Crystal	Symmetry	Case	Method	Result
MoPt2	Immm, orthorhombic	+2% biaxial strain in the (010) plane	PBEsol	mean density of states in a window of roughly ±0.2 eV centred on EF 0.607 states/eV per atom; average vF 5.188 10⁵ m/s; total energy per atom referenced to zero strain 15.25 meV/atom; mean in-plane normal stress in the tension-positive convention 7.784 GPa
Zr3NO	R-3	+2.25% shear strain between [1-100] and [0001]	LDA	mean density of states in a window of roughly ±0.2 eV centred on EF 0.496 states/eV per atom